Computed values

1. non-crystalline In–Ga–Zn oxide with [In]:[Ga]:[Zn] = 1:2:1, Ga atom (bonded to 4 O; 3.42 Å from the defect) at an O vacancy with two H 2.2 and 4.7 Å away (charge +2; as one H on metal and a hydroxyl; the missing O was bonded to 2 In, 1 Ga and 1 Zn; the metals nearest to the vacant site are Zn at 2.0 Å, Ga at 2.1 Å, In at 2.5 Å, In at 2.9 Å and Ga at 3.2 Å): LAK on r2SCAN geometries (remark: such values missed their lab check; a learned potential made the glass) ⁷¹Ga quadrupole coupling constant (C_Q) 8.7 MHz
2. amorphous In-Zn oxide (In:Zn = 5:1), In atom (bonded to 6 O; 3.09 Å from the defect) at interstitial H (charge +1; as a hydroxyl; nearest metals In at 2.6 Å, In at 2.6 Å, In at 2.6 Å, In at 2.8 Å and Zn at 2.8 Å): HSE06 on r2SCAN geometries (remark: such values missed their lab check, which had only other elements; a learned potential made the glass; includes a lasting rearrangement of the glass) QCC C_Q for In-115 -158 MHz
3. Cl dopant at the O site of amorphous Ga-Zn-O with cation ratio Ga:Zn = 2:1, average over sites: HSE06 (relaxed in HSE06) + transition-state theory with r2SCAN prefactors (remark: a learned potential made the glass; not checked against measurements; a lower hop is often missed; one hop doesn't show how mobile it is) log10 ν for the lowest-barrier Cl move to another site, ν in s⁻¹, q = +1, at 100 °C -10.2, log10 ν for the lowest-barrier Cl move to another site, ν in s⁻¹, q = +1, at 250 °C -3.5, log10 ν for the lowest-barrier Cl move to another site, ν in s⁻¹, q = +1, at 400 °C 0.2
4. bare Pd(111), ordered monolayer of the carboxylic acid C19H38O2 (R-COOH → RCOO* + ½ H2, R = octadecyl), 4.36 molecules per nm², 2 per cell: rev-vdW-DF2 (remark: this kind of calculation missed its lab check; r2SCAN+rVV10's magnetism here may be an artefact; such changes were mostly too negative) Φ_coated − Φ_uncoated -1.21 eV
5. MgO, Na incorporated on the Mg sublattice paired with Na incorporated on the Mg sublattice, most stable geometry for each charge state: HSE06 (remark: the supercell may bias an open shell's anisotropy; not checked against measurements) formation energy change ΔE_form of the defect in charge state 0 for a -1.5% hydrostatic change in cell volume 182 meV, formation energy change ΔE_form of the defect in charge state 0 for a +1.5% hydrostatic change in cell volume -183 meV, strain-induced change in formation energy of the defect in charge state 0, most favourable orientation, (001) biaxial strain of -2% 306 meV, strain-induced change in formation energy of the defect in charge state 0, most favourable orientation, (001) biaxial strain of +2% -343 meV, formation energy at -1% strain under [110] uniaxial stress relative to the unstrained crystal, charge state 0, energetically most favourable orientation 13 meV, formation energy at +1% strain under [110] uniaxial stress relative to the unstrained crystal, charge state 0, energetically most favourable orientation -121 meV
6. non-crystalline In–Ga–Zn oxide with [In]:[Ga]:[Zn] = 4:1:1, In atom (bonded to 6 O; 3.07 Å from the defect) at an O vacancy (charge +2; the missing O was bonded to 4 In; nearest metals In at 2.2 Å, In at 2.5 Å, In at 2.5 Å, In at 2.6 Å and In at 3.1 Å): r2SCAN (remark: not checked against measurements; a learned potential made the glass; without the cell's charged background, about 0.2 eV higher per unit of positive charge; with the core hole its sign may differ) In 1s binding energy shift in the initial-state approximation, relative to the In mean in the pristine film 0.47 eV, initial-state In 1s core-level shift (CLS) from the same atom's binding energy in the pristine structure 0.13 eV
7. 4H-SiC (space group P63mc), interstitial Au, 4H polytype, charge +2, spin 1/2, about Cs symmetry, nucleus: Si with 4 C at 1.83 to 1.90 Å, 1.83 Å from the atom with the most spin: HSE06 (remark: the isotropic part lacks core polarization) isotropic hyperfine constant a(²⁹Si) 21.8 MHz, anisotropic ²⁹Si hyperfine constant b (A∥ = a + 2b) 0.26 MHz
8. cubic diamond (C), substitutional S impurity paired with a substitutional Mg impurity, charge -1, spin 1/2, about Cs symmetry, nucleus: S with 3 C at 1.71 to 1.84 Å and 1 Mg at 2.12 Å, part of the defect and with the most spin: r2SCAN on HSE06 geometries (remark: this charge is never the stable one; probably depends on the cell's size; the isotropic part lacks core polarization) isotropic ³³S hyperfine constant 25.7 MHz, anisotropic ³³S hyperfine parameter b (A∥ = a + 2b) 21.1 MHz
9. gas-phase formation of MoCl2I2 and HCl from MoCl3I and HI by protonolysis: CCSD(T)//ωB97X-D3(BJ) (remark: the same calculation in ωB97M-V missed its lab check on transition metals' reaction enthalpies) ΔH_rxn at 298 K -15.7 kJ mol⁻¹
10. reaction Ru(C2H5)Cp(CO)2* → Ru(C2H4)Cp(CO)2* + H* on Ru(0001) precovered with 10.1 O per nm², slab cell with a surface area of 1.59 nm²: harmonic transition-state theory on rev-vdW-DF2 (remark: this method missed its lab check on clean surfaces' barriers; may be too fast, as any rise to the separated fragments isn't counted) log10(kf/s⁻¹) at 200 °C 6.9, log10(kf/s⁻¹) at 300 °C 8.3, log10(kf/s⁻¹) at 400 °C 9.3
11. reactant complex of the gas-phase protolysis MoH2Cp2 + CH3CH2OH → MoH(CH3CH2O)Cp2 + H2, spin-zero state: r2SCAN-D4//ωB97X-D3(BJ) (remark: not checked against measurements) relative enthalpy ΔH at 298 K (isolated reactants taken as zero) -29.8 kJ mol⁻¹
12. Hf-doped wurtzite AlN with Hf on 6.25% of cation sites and charge-compensating vacancies on 2.08% of cation sites, (0001) epitaxial film, biaxial strain of -3%, alloy modelled by one Al44Hf3N48 SQS, spatially uniform P reversal passing through hexagonal BN-like layers: HSE06 on r2SCAN+rVV10 geometries (remark: not checked against measurements) polarization reversal barrier 575.3 meV per formula unit
13. 5-atom Mg nanocluster on the Si(100)-(2×1) surface whose dimer atoms are each terminated by one H, lowest-energy isomer identified, without surface reaction: PBEsol (remark: the same calculation in r2SCAN+rVV10 missed its lab check; a lower flat form between the capping groups may have been missed; a larger cell may hold a lower, longer shape; rests on an intact structure that is metastable against reacting with the surface; a cluster changed between flat and heaped in this method; the flat form isn't level) energy per atom relative to the bulk metal 0.95 eV, average energy per atom needed to remove all atoms of the cluster from the surface to vacuum as free atoms 0.76 eV, binding energy relative to separate adsorbed clusters of 3 and 2 atoms (positive if bound) 0.33 eV
14. AlN, vacant Al site paired with Mg incorporated on the Al sublattice, total magnetic moment 2 μB for q = -2 and 1 μB for q = -3: DD-r2SCAN (remark: the pair isn't bound at some charges; such values missed their lab check) vertical luminescence energy for conduction-band electron capture, initial defect charge -2 2.33 eV, vertical electron photoionization energy of the defect in charge state -3 4.00 eV, vertical optical emission energy, defect to valence band, charge -3 before capture 2.65 eV, E_opt (vertical), hole photoionization to the valence band from charge -2 4.32 eV
15. SnS-type SiGeSe2 monolayer, SiSe side up and GeSe side down, polar shift along the rectangular-cell diagonal, fully relaxed: r2SCAN (remark: not checked against measurements; the gap closes away from the polar form, so it's sensitive to the k-mesh) energy difference ΔE relative to the polar phase 164.73 meV per 4-atom cell
16. Mn on Mo's site beside an adatom of H in free-standing monolayer 2H-MoTe2: HSE06 (remark: the same atoms are lower as another defect; a hybrid suits the metal reservoir poorly; a lower bound, as the guest's own compounds aren't counted; not checked against measurements) Mo-rich neutral formation energy with α-Mn and H2 gas as the Mn and H sources 1.72 eV, Te-rich neutral formation energy with α-Mn and H2 gas as the Mn and H sources 0.72 eV
17. Si DB backed by three Si atoms near the Si(001)/HfSiO4 interface, 0.5 Å into the Si from interface 2, the lower (001) face of Si against HfSiO4, total charge 0, reaction: Si• + H2O → Si-OH + H: HISS (remark: one path at one site in one model; the released atom ends up bonded, not free; an end point may not be fully relaxed; more than one step, with one saddle converged; not checked against measurements) reverse barrier 1.25 eV
18. non-crystalline In–Ga–Zn oxide with [In]:[Ga]:[Zn] = 5:1:6, O atom (neighbours In at 2.11 Å (which has 5 O), In at 2.17 Å (5 O), In at 2.20 Å (5 O)), quenched structure 6, no defects, broadening of 1 eV, energy axis shifted so the ZnO peak matches experiment: r2SCAN with half a core hole (remark: not checked against measurements; a learned potential made the glass) O K-edge σ_abs at peak 1 of 4 1.07 Mb, cross section at the 2nd of 4 maxima in the O K-edge NEXAFS 0.92 Mb, σ_peak (O K-edge XAS, peak 3 of 4) 0.51 Mb, absolute height of the 4th of 4 oxygen K-edge XAS peaks 0.47 Mb
19. TiSi2 (space group Cmcm), free-standing 1.36 nm diameter [100] nanowire, Ti12Si24 per period, 36 atoms in total: r2SCAN (remark: not checked against measurements; magnetic here, unlike the bulk, perhaps spuriously) formation energy per atom relative to the parent bulk crystal at 0 K 0.488 eV/atom, excess energy per unit nominal surface area at 0 K 1.87 J m⁻²
20. otherwise H-covered Ge(001)-2×1, reaction SbCl3(g) → SbCl2* + Cl* (dissociative adsorption) at the two atoms of one dimer (bare Ge and bare Ge), 2.56 nm² cell: RPBE//r2SCAN+rVV10 (remark: not checked against measurements) energy of adsorption before reaction, with negative values for bound states 0.30 eV, E(product) − E(separated reactants) -0.98 eV
21. a-InGaZnO4 (6.9 OH/nm²), band of the Ga-O stretch of O bonded to Al, Ga and In (mixed with the Al-O stretch of O bonded to Al, Ga and In; skeletal bend at In bonded to five O; one mode per cell) at the reacting site after the step O-H* + AlMe3 → O-AlMe2* + CH4, 1.2 nm² per periodic cell: rev-vdW-DF2 (remark: one small patch, and a learned potential made the glass; the product may have lower forms) average length of the bonds undergoing the stretching vibration 1.828 Å
22. a shorted capacitor of wurtzite Al0.67Sc0.33N (0001) between Ti-ended TiN(111) electrodes, 8 cation planes thick, ordered alloy with zigzag chains of the rarer cation, rock-salt TiN strained to fit the film, abrupt single-domain model, with Ta in place of the metal of the electrode's first plane at its top interface, polarized away from the top interface: r2SCAN+rVV10 (remark: not checked against measurements) bulk value of the average out-of-plane cation–anion polar shift 0.50 Å
23. rutile (TiO2), Re incorporated on the Ti sublattice, total spin moment of 2 μB in the +1 charge state and 3 μB in the 0 charge state, with a metastable structure in the +1 charge state: HISS (remark: the carrier changes its orbital on the way; depends on the cell's size; the host also self-traps holes; such barriers missed their lab check, and real ones can be far lower) Marcus barrier for hole capture in charge state 0 0.76 eV
24. surface reaction cyclo[CH2CH2CH2CH2CH2CH](ads) → cyclo[CH2CH2CH2CH2CHCH](ads) + H(ads) on Ti5Si3(0001) with mixed Si/Ti termination: RPBE//rev-vdW-DF2 (remark: the program warned about an electronic state) forward barrier Ea,fwd, referenced to the adsorbed reactant 1.07 eV
25. gaseous Hf(OMe)4(thf), name: tetramethoxo(tetrahydrofuran)hafnium: G0W0@ωB97X-D3(BJ)//ωB97X-D3(BJ) (remark: not checked against measurements) EB of occupied level 13 (numbered from the HOMO, degenerate levels grouped) 14.8 eV, EB of occupied level 14 (numbered from the HOMO, degenerate levels grouped) 15.0 eV, EB of occupied level 15 (numbered from the HOMO, degenerate levels grouped) 15.2 eV, EB of occupied level 16 (numbered from the HOMO, degenerate levels grouped) 16.0 eV, EB of occupied level 17 (numbered from the HOMO, degenerate levels grouped) 17.0 eV, EB of occupied level 18 (numbered from the HOMO, degenerate levels grouped) 17.5 eV
26. B4 Al0.67Sc0.33N with 4.17% As occupancy of the anion site, zero stress, single Al32Sc16N46As2 SQS, homogeneous polarization switching via the nonpolar h-BN-like phase: PBEsol (remark: the same calculation in r2SCAN+rVV10 missed its lab check; real films switch at far lower fields) intrinsic coercive field for forward switching, from the steepest slope of the energy path 25.2 MV/cm, Ec,int from the path's maximum slope, backward direction 24.9 MV/cm
27. decomposition of adsorbed Ir(acac)3 to adsorbed Ir(acac)2 and adsorbed acetylacetonate on the iridium (211) surface precovered with 5.5 hydrogen atoms per square nanometer, 1.82 nm² cell, acac: acetylacetonate: RPBE//rev-vdW-DF2 (remark: DFT didn't follow the whole path; the clean surface's value is doubtful; it binds differently on the clean surface) transition-state energy relative to that on the clean surface, both referenced to the gas phase 1.47 eV
28. α-quartz GeO2 (space group P3121), Y on Ge's site next to interstitial H, charge +1, spin 1/2, about C1 symmetry, nucleus: H with 1 O at 0.99 Å, part of the defect, 2.55 Å from the atom with the most spin: PBEsol on HSE06 geometries (remark: a lower, rearranged state exists) A_iso(¹H) 0.11 MHz, ¹H dipolar hyperfine coupling T (A∥ = a_iso + 2T) 3.50 MHz, integrated spin magnetization in the atom's Voronoi volume -0.001 electrons
29. α-cristobalite SiO2(101) surface with 4.9 single silanol groups per nm², band of the C-H stretch of CH bonded to two C and O (2 modes per cell) at the reacting site after the step O-SiMe3* + [AlMe2(OiPr)]2 → O-Al2Me3(OiPr)2* + SiMe4 (earlier: SiMe3(NMe2) binds at O-H and loses NMe2 as HNMe2), 1.6 nm² per periodic cell: r2SCAN+rVV10 (remark: not checked against measurements; the product may have lower forms) infrared intensity I⊥ (per cell, field perpendicular to the surface plane) 9.5 km/mol
30. cubic Y2O3 (space group Ia-3), Hf on Y's site, charge 0, spin 1/2, on the Y site with 6 O at a mean 2.28 Å, about C1 symmetry, nucleus: O with 1 Hf at 2.06 Å and 3 Y at 2.30 to 2.37 Å, 2.37 Å from the atom with the most spin: r2SCAN on HSE06 geometries nuclear quadrupole coupling constant of ¹⁷O -1.01 MHz, integrated spin magnetization in the atom's Voronoi volume 0.058 electrons
31. AlN(11-20) (clean surface), neutral Mg atom on Al's site, A_cell = 1.07 nm²: r2SCAN+rVV10 (remark: its k-points omit Γ, so the gap may be too wide) highest occupied level of the slab (with Mg in the fourth atomic layer, relative to vacuum) -5.71 eV, lowest unoccupied level of the slab (with Mg in the fourth atomic layer, relative to vacuum) -5.60 eV
32. ordered Hf0.5Zr0.5O2 (space group Pc), H at an interstitial site paired with Ta incorporated on the Hf sublattice, total spin moment of 1 μB in the +1 charge state and 0 μB in the 0 charge state, with a metastable structure in the +1 charge state: DD-r2SCAN (remark: one charge is never the lowest (negative U); a lower electronic state was found; one vibration describes it poorly; such barriers missed their lab check, and real ones can be far lower) classical barrier to electron trapping by the defect in charge state +1, from configuration-coordinate curves 0.06 eV, Marcus-theory energy barrier to electron capture, initial charge +1 0.00 eV